Computed values

Within HSE06, Cu2HgPbS4 [I-42m] (remark: without LO-TO splitting) is found to have a maximum zone-center phonon frequency (no LO-TO splitting) of 317 cm⁻¹.
Within r²SCAN, RhCsSe₂ [R3m] is found to have a theoretical density of 6.370 g/cm³, a ⟨dNN⟩ of 2.780 Å, a unit cell dimension a of 3.901 Å, a unit-cell edge length c of 23.37 Å and an average distance from the Cs site to its 16 nearest neighbors of 3.864 Å.